wurtzite AlN (P63mc), Hf on Al's site next to interstitial H, charge -1, C1 symmetry, local vibrational mode: the 2nd highest of 3 / RPBE at r²SCAN's lattice / mode frequency (harmonic) 1467 cm^-1
the aqueous conversion of [Ti(C3H2O4)(H2O)4]⁺ (octahedral, doublet, ligand bound by 2 carboxyl O) to [Ti(C3H3O4)(OH)(H2O)3]⁺ (octahedral, doublet, ligand bound by 2 carboxyl O, protonated at carboxyl O), balanced by liquid water; ligand, in any protonation state: malonate / LC-ωPBE-D3(BJ)/SMD//B3LYP-D4 with no outer waters (remark: not checked against measurements) / ΔG° at 25 °C 14.1 kJ/mol
hydroxylated m-HfO₂(001) surface at a bridging OH coverage of 7.6 nm⁻², band of the antisymmetric Hf-O stretch of OH bonded to two Hf (mixed with the antisymmetric Hf-O stretch of O bonded to two Hf and Mo; 2 modes per cell) at the reacting site before the step O-H* + O-MoO2Cl* → (O)2MoO2* + HCl (earlier: MoO2Cl2 binds at O-H and loses Cl as HCl), 1.1 nm² cell / r²SCAN+rVV10 (remark: less sure, as it couples to atoms that were held) / fraction of the band's vibrational character from the assigned motion 43 %
α-Al2O3 (R-3c), C on Al's site next to Zr on Al's site, charge +1, spin 1/2, about C3 symmetry, nucleus: C with 3 O at 1.39 Å, part of the defect and with the most spin / PBEsol on HSE06 geometries (remark: this charge is never the stable one) / carbon-13 contact hyperfine coupling 441 MHz / dipolar ¹³C hyperfine coupling constant T (A∥ = a_iso + 2T) 68.4 MHz / spin density integrated over the atom's Voronoi cell 0.618 electrons
Si0.5Ge0.5(100)-(2×1), with one Cl on each dimer atom, surface Cl atom (bonded to Ge, and to Ga of the adsorbate; 0.2 Å above the adsorbate-free surface's top heavy atom) beside reacted GaMe3 (split into C2H6ClGa (with Cl from the slab, on Cl) and CH3 (on Ge)), coverage 0.82 per nm² / r²SCAN ΔSCF on r²SCAN+rVV10 geometries (remark: its lab check passed, but had no case like this; one random arrangement of the alloy; other products may be lower) / binding energy Eb of the chlorine 2p3/2 level with respect to the vacuum level of the surface without adsorbates (calibrated to one measured line) 204.78 eV
rutile SnO2 (P42/mnm), In on Sn's site next to N on O's site, charge +3, spin 1/2, about C1 symmetry, nucleus: Sn with 6 O at 2.00 to 2.24 Å, 3.16 Å from the atom with the most spin / r²SCAN on HSE06 geometries / spin density integrated over the atom's Voronoi cell 0.012 electrons
gaseous As(vinyl)3, name: trivinylarsine / binary-encounter-Bethe (BEB) theory on G0W0 levels//ωB97X-D3(BJ) (remark: not checked against measurements) / electron-impact TICS at 70 eV 20.1 Å² / electron-impact TICS at 100 eV 19.2 Å² / electron-impact TICS at 200 eV 14.8 Å² / electron-impact TICS at 500 eV 8.46 Å² / electron-impact TICS at 1000 eV 5.08 Å²
amorphous mixed oxide of indium, gallium and zinc in the atomic proportions 1:2:1, Ga atom (bonded to 5 O; 3.52 Å from the defect) at interstitial H (charge -1; as H on metal; nearest metals Zn at 1.6 Å, Zn at 1.8 Å, Zn at 2.9 Å, In at 3.3 Å and Ga at 3.5 Å) / r2SCAN (remark: not checked against measurements; a learned potential made the glass; usually not the lowest form at this charge; includes a lasting rearrangement of the glass; without the cell's charged background, about 0.2 eV higher per unit of positive charge; with the core hole its sign may differ) / Ga 1s binding energy shift without final-state effects, relative to the Ga average in the defect-free film -0.07 eV / Ga 1s binding energy shift in the initial-state approximation, relative to the same atom without the defect -0.05 eV
pristine Mo(110), band of the Mo-C stretch of CH3 bonded to Mo and Si (mixed with the skeletal bend at Si bonded to three C and three Mo; symmetric Mo-Si stretch of Si bonded to three C and three Mo; one mode per cell) at the reacting site before the step Cl* + SiMe3* → SiMe3Cl (earlier: SiMe3Cl dissociates at its bond to Cl), 1.1 nm² cell / r²SCAN+rVV10 (remark: not checked against measurements) / absolute IR intensity A per cell (E-field perpendicular to the surface) 5.2 km/mol
rhombohedral lanthanum aluminate (No. 167), H–Ca defect pair (Hᵢ–Ca_La), charge 0, atom: O with 1 H at 0.99 Å, 2 Al at 1.95 to 2.05 Å and 3 La at 2.55 to 2.94 Å, 1.0 Å from the defect / PBEsol ΔSCF on r²SCAN geometries (remark: such values missed their lab check) / ΔEB(O 1s) relative to the perfect crystal 2.05 eV
single Hf atom on free-standing monolayer 1H-TaS₂ with one S of the top layer substituted by O, where it lands from above / rev-vdW-DF2 (remark: the same calculation in r2SCAN+rVV10 missed its lab check) / vertical displacement from the sheet midplane, upward positive 2.25 Å
Pt (platinum) (No. 225), single B-step kink (close-packed step, triangular microfacet) on (111), unreconstructed, from the vicinal (13 15 7) surface with kinks 9.7 Å apart and terraces 8.0 Å wide, for the Pt atom with 8 neighbours within 3.32 Å / PBEsol / outward displacement from the bulk position normal to the vicinal surface -0.12 Å / mean bond strain with respect to the bulk crystal -1.3 % / mean energy of the filled d states (EF set to zero) -2.72 eV
stepped Cu(100) surface with a single Hf adatom at a close-packed step / transition-state theory on RPBE with r²SCAN+rVV10's prefactor (remark: the same calculation in r2SCAN+rVV10 missed its lab check on barriers; the adatom is metastable, as it's lower once it enters or rearranges the surface) / k_edge per path for hopping along the step foot (T = 25 °C) 5.7e+06 s⁻¹ / k_edge per path for hopping along the step foot (T = 100 °C) 7.3e+07 s⁻¹ / k_edge per path for hopping along the step foot (T = 250 °C) 1.4e+09 s⁻¹ / k_edge per path for hopping along the step foot (T = 400 °C) 6.8e+09 s⁻¹
amorphous indium-zinc oxide (5:1 In:Zn), In atom (bonded to 5 O; 2.87 Å from the defect) at interstitial H (charge +1; as a hydroxyl; nearest metals In at 2.6 Å, In at 2.7 Å, In at 2.8 Å, In at 2.9 Å and In at 3.0 Å) / LAK on r²SCAN geometries (remark: such values missed their lab check, which had only other elements; a learned potential made the glass) / ¹¹⁵In quadrupole coupling C_Q (eQV_zz/h) -242 MHz
non-crystalline In₂O₃, In atom (with a share of the trapped electrons; neighbours O at 2.12, 2.13, 2.19 and 2.38 Å; nearest metal In at 2.77 Å; 4.03 Å from the defect) at interstitial H (charge -1; as a hydroxyl; nearest metals In at 2.7 Å, In at 2.8 Å, In at 2.9 Å, In at 3.2 Å and In at 3.7 Å) / r2SCAN (remark: not checked against measurements; a learned potential made the glass; metals trap two of the electrons, and in HSE06 such forms are almost never as stable as charge +1; without the cell's charged background, about 0.2 eV higher per unit of positive charge; with the core hole its sign may differ) / In 1s binding energy shift without final-state effects, relative to the In average in the defect-free film 0.47 eV / In 1s binding energy shift in the initial-state approximation, relative to the same atom without the defect 0.73 eV
single magnesium atom on the (0001) face of zirconium / r²SCAN+rVV10 (remark: this method missed its lab check on metal adatoms; the slab's magnetism may be an artefact) / adsorption energy relative to the free atom (negative = bound) -2.032 eV
the reaction Ru(Me-amd)2(CO)2* → Ru(CH3NC(CH3)NCH2)(Me-amd)(CO)2* + H* on Ru(0001) precovered with 5.0 H per nm², 1.59 nm² cell, Me-amd: N,N'-dimethylacetamidinate / r²SCAN+rVV10//rev-vdW-DF2 (remark: the same calculation in rev-vdW-DF2 missed its lab check on clean surfaces' barriers; the search may have missed a lower arrangement of the layer; the clean surface was searched harder than the layer) / ΔETS relative to the clean surface (gas-phase reference for both) 0.23 eV
gaseous HfCpMe3, name: (cyclopentadienyl)trimethylhafnium / binary-encounter-Bethe (BEB) theory on Hartree-Fock orbitals with an ωB97M-V threshold (remark: not checked against measurements) / electron-impact TICS at 10 eV 0.461 Å² / electron-impact TICS at 12 eV 1.94 Å² / electron-impact TICS at 15 eV 4.39 Å²
adsorbed H atom on the Al-terminated Al₃Ti(110) surface precovered with 10.0 Cl atoms/nm², 1.4 nm² cell / optB88-vdW//rev-vdW-DF2 (remark: the same calculation in rev-vdW-DF2 missed its lab check on clean surfaces; the surface itself rearranges; an adsorbed state may be short-lived; the layer has a lower arrangement that the search missed; may include a further rebuilding of the surface) / energy of formation from H₂(g) -0.44 eV / change in E_ads with respect to the pristine surface (positive = less strongly bound) -0.30 eV
gaseous Hf(OH)4, name: tetrahydroxohafnium / binary-encounter-Bethe (BEB) theory on G0W0 levels//ωB97X-D3(BJ) (remark: not checked against measurements) / kiz (Maxwellian, Te = 2 eV) 2.1e-16 m³/s / kiz (Maxwellian, Te = 3 eV) 2e-15 m³/s / kiz (Maxwellian, Te = 5 eV) 1.4e-14 m³/s / kiz (Maxwellian, Te = 10 eV) 8e-14 m³/s
bare TiN(100), ordered monolayer of the phosphonic acid C7H9O3P (R-PO(OH)2 → RPO3H* + ½ H2, R = benzyl), 3.74 molecules per nm², 1 per cell / r²SCAN+rVV10 on rev-vdW-DF2 geometries (remark: not checked against measurements) / ΔE_rxn per molecule (vs uncoated surface + gas, negative if favourable) -3.82 eV / bare-substrate work function 2.79 eV
an As vacancy with added H near the interface of Al2O3 on As-terminated In0.5Ga0.5As(001), 1.1 Å into the In0.5Ga0.5As from interface 1, the upper As-terminated (001) face of In0.5Ga0.5As against Al2O3 / r2SCAN (remark: one site in one model; not checked against measurements) / hydrogen binding energy (positive when bound, relative to the free atom) for a charge-conserving reaction at q = +2 3.36 eV / hydrogen binding energy (positive when bound, relative to the free atom) for a charge-conserving reaction at q = +1 2.48 eV / binding energy of H in the p-type limit (EF at the In₀.₅Ga₀.₅As VBM, free-atom reference, positive if bound) 2.97 eV / Eb vs. free H atom (EF = Ev + Eg/2 in In₀.₅Ga₀.₅As, > 0 if bound) 2.87 eV / H binding energy relative to the gas-phase atom (positive when bound, electron chemical potential at the In₀.₅Ga₀.₅As CBM) 2.78 eV
bulk SrF₂ crystal (Fm-3m), etch reaction SrF2(s) + 2 HNMe2(g) → Sr(NMe2)2(g) + 2 HF(g) / HSE06-D3(BJ)//r²SCAN+rVV10 (remark: only r2SCAN+rVV10 has a lab check's verdict) / overall energy of reaction per atom etched 7.85 eV
bond scission in adsorbed SiF₃I yielding SiF₂I* + F* on the Ni/Si termination of NiSi(010) (Miller indices for b < a < c) / harmonic transition-state theory on RPBE//rev-vdW-DF2 (remark: the path may rise further; only an estimate, as no saddle converged) / log10 kb (s⁻¹ per site, unit coverages) at 300 °C 1.5 / log10 of the reactive sticking coefficient at 300 °C -10.6